First-principles data

At the r2SCAN+rVV10 level, Mg-doped layered hexagonal ZnS (33.3% of cation sites, layers held flat) (zero stress, one Zn₃₂Mg₁₆S₄₈ special quasirandom structure (SQS)) (remark: not checked against measurements) shows an E − Ewz of 253.4 meV per formula unit.

According to DFT-LDA, zinc blende GaN with Ca on 25% of the cation sites and Ge on 25% of the cation sites (stress-free, one quasi-random Ga24Ca12Ge12N48 cell) (remark: not checked against measurements) has an E − Ewz of 66.3 meV per formula unit.

At the r2SCAN meta-GGA level, Li/Ta co-doped zinc-blende AlN (16.7% Li and 16.7% Ta, as fractions of cation sites) (zero stress, one Al₃₂Li₈Ta₈N₄₈ special quasirandom structure (SQS)) (remark: not checked against measurements) shows an E − Ewz of 42.1 meV per formula unit.

According to r2SCAN meta-GGA, hafnium-doped zinc blende ZnO, 4.17% of cation sites, with vacancy compensation on 4.17% of cation sites (zero stress, one Zn₄₄Hf₂O₄₈ special quasirandom structure (SQS)) (remark: not checked against measurements) has an E − Ewz of 2.6 meV per formula unit.

At the DFT-LDA level, Mg/Sn co-doped rocksalt GaN with 8.33% Mg and 8.33% Sn on the cation sites (zero stress, one Ga₄₀Mg₄Sn₄N₄₈ special quasirandom structure (SQS)) (remark: the same calculation in r2SCAN+rVV10 missed its lab check) shows an E − Ewz of 696.9 meV per formula unit.

At the HSE06 on r2SCAN+rVV10 geometries level, layered hexagonal Al₀.₆₇Sc₀.₃₃N co-doped with 4.17 cat% Mg and 4.17 cat% Hf, held flat (zero stress, one Al₂₈Sc₁₆Hf₂Mg₂N₄₈ special quasirandom structure (SQS)) (remark: not checked against measurements) shows an E − Ewz of 44.6 meV per formula unit.

At the DFT (PBEsol) level, layered hexagonal (held flat) ZnO with La on 8.33% of the cation sites and compensating vacancies on 4.17% of the cation sites (stress-free, one quasi-random Zn42La4O48 cell) (remark: not checked against measurements) shows an E − Ewz of 120.2 meV per formula unit.

According to DFT-LDA, layered hexagonal (held flat) AlN with Ca on 2.08% of the cation sites and O on 2.08% of the anion sites (stress-free, one quasi-random Al47CaN47O cell) (remark: not checked against measurements) has an E − Ewz of 176.5 meV per formula unit.